Simulation summary

Compound & Space group & Case & Theory & Result \\
\hline
tetragonal RuTa & - & +1.5% strain along [001], no Poisson relaxation & r2SCAN meta-GGA & average distance from each atom to its closest neighbor 2.760 Å; minimum first-shell distance around Ta 2.760 Å; longest Ta–X distance (X = first-shell neighbor) 3.448 Å \\
scheelite-type BaWO4 & I41/a & - & DFT (PBEsol) & computed band gap 4.61 eV \\